DFT results

crystal & theory & remark & result \\
\hline
Au(111)/Hf-terminated aluminium diboride-structured HfB2(0001) & r²SCAN+rVV10 & - & work of separation 4.36 J/m2; min(W_sep, 2γ_metal) 2.45 J/m2; equilibrium wetting angle θ_eq 0 °; interface spacing 2.28 Å \\
bilayer TaNiTe2 & r²SCAN+rVV10 & this method failed a lab check: work of separation & work of separation 0.386 J/m2 \\
Rh(111)/matlockite-structured LaOBr(001) & r²SCAN+rVV10 & this method failed a lab check: a work of adhesion's change between two substrates & work of separation 0.59 J/m2; min(W_sep, 2γ_metal) 0.59 J/m2; equilibrium wetting angle θ_eq 141 ° \\
film of Pd3S(110) [Cmcm] on AgInS2(101) [I-42d] & r²SCAN+rVV10 & this method failed a lab check: work of separation & work of separation 1.57 J/m2 \\
film of HfRu(110) [Pm-3m] on ScF3(110) [Pm-3m] & r²SCAN+rVV10 & this method failed a lab check: work of separation & work of separation 1.41 J/m2 \\
film of TiAl(101) [P4/mmm] on Bi2Se3O10(110) [C2/c] & r²SCAN+rVV10 & this method failed a lab check: work of separation & work of separation 4.12 J/m2 \\
film of CaTi2O4(001) [Cmcm] on AlN(10-10) [P63mc] & r²SCAN+rVV10 & this method failed a lab check: work of separation & work of separation 3.37 J/m2 \\
film of HfS2(0001) [P-3m1] on Bi2GeTe4(0001) [R-3m] & r²SCAN+rVV10 & - & work of separation 0.23 J/m2; closest atomic contact across the interface 3.60 Å; dipole potential step across the interface 0.13 eV \\